Cd4SSeTe2 (space group Pm)
functional: r²SCAN+rVV10
crystal density: 6.849 g/cm^3
⟨dNN⟩: 2.797 Å
a: 5.890 Å
b-axis length: 4.062 Å
cell parameter along the c axis: 8.268 Å
β (conventional cell): 90.03 °

B3Ga2N6Sc (space group P3m1)
functional: PBE
crystal density: 4.530 g/cm^3
⟨dNN⟩: 1.703 Å
a: 2.933 Å
cell parameter along the c axis: 14.81 Å
average Sc-site bond length (3 nearest neighbors): 1.970 Å

InBNAs (space group Pmm2)
functional: PBEsol
crystal density: 5.660 g/cm^3
⟨dNN⟩: 1.894 Å
a: 2.625 Å
b-axis length: 3.084 Å
cell parameter along the c axis: 7.775 Å
average In-site bond length (2 nearest neighbors): 2.325 Å

GaN4Sc2Y (space group R3m), R3m order with 30% unlike pairs
functional: PBE
crystal density: 5.324 g/cm^3
⟨dNN⟩: 2.261 Å
a: 3.247 Å
cell parameter along the c axis: 62.42 Å